First-principles data

SrLa2Ta2N6 [I4/mmm] | r²SCAN | density of states effective mass for electrons: 0.70 m₀ | conduction band effective density of states N$_c$ at room temperature: 1.5e+19 cm⁻³ | energy separation between the two lowest conduction bands: 0.05 eV | m$_h$: 0.88 m₀ | m$_h$* (DOS): 1.8 m₀ | VB effective density of states at room temperature: 6.2e+19 cm⁻³
Y4ScMg5 [P4/mmm] | r²SCAN (remark: metallic, and in good metals electrons carry most of the heat) | B/G: 1.67 | P-wave velocity V$_P$: 5.04 km s⁻¹ | transverse elastic wave velocity v$_t$: 2.91 km s⁻¹ | average sound velocity: 3.23 km s⁻¹ | Debye temperature θ$_D$: 321 K | minimum lattice contribution to the thermal conductivity: 0.67 W/(m K)
RuI3Br [P21/m] | HSE06 | calculated band-gap energy: 0.68 eV
Y4GaTe3 [Cmmm] | r2SCAN+rVV10 | plasma energy ħω_p: 3.32 eV | Fermi velocity v$_F$ (rms): 6.20 ×10⁵ m/s | ρ$_{0λ}$ product: 28.4 ×10⁻¹⁶ Ω m² | smallest intraband plasma frequency: 3.24 eV | maximum Drude plasma frequency: 3.45 eV | resistivity–mean free path product along the best axis: 26.4 ×10⁻¹⁶ Ω m²
C$_{14}$H$_{15}$NO$_3$S [P2$_1$, No. 4] | r2SCAN+rVV10 shifted to the HSE06 gap | refractive index at 589 nm for light polarized along b: 1.75 | n(589 nm) at 31° from the a axis: 1.78 | refractive index n for 589 nm light polarised at 21° to the c axis: 1.83
Sr2CuAs2 [C2/m] | r2SCAN+rVV10 | electron occupation of the 3d subshell per copper atom: 9.8 | occupied Cu 3d band center relative to the Fermi level: -3.71 eV | electron occupation of the 4s subshell per arsenic atom: 1.7 | occupied As 4s band center relative to the Fermi level: -11.10 eV | electron occupation of the 4p subshell per arsenic atom: 4.5 | occupied As 4p band center relative to the Fermi level: -3.00 eV
BiSnMoO6 [P42nm] | r2SCAN+U shifted to the HSE06 gap | calculated optical absorption onset relative to E$_g$: 0.25 eV | direct absorption edge (α = 10 μm⁻¹): 2.18 eV | linear absorption coefficient (direct transitions, 589 nm): 8.2 per μm | limiting efficiency of a 0.5-micrometre-thick solar cell based on the direct absorption spectrum: 19.9 %
AlV$_3$ [Pm-3n, No. 223] | r²SCAN | electron occupation of the 3d subshell per vanadium atom: 4.0 | occupied V 3d band center relative to the Fermi level: -1.46 eV | electron occupation of the 3p subshell per aluminum atom: 2.6 | occupied Al 3p band center relative to the Fermi level: -2.64 eV